We ran Hartree-Fock on Pt incorporated on the Rh sublattice (Pt_Rh) in BaRhSbO6 [P312] (1 in 6) (remark: doubtful: the cells may be in different spin or electronic states, so their differences needn't come from the stated change) and found that its computed largest eigenvalue gap in the neighborhood of the Fermi level is 6.128 eV.

When Sn4GeTe5 [I4] is calculated with DFT (PBEsol), the lowest optical phonon frequency at Γ (imaginary shown as negative) is 28.52 cm-1.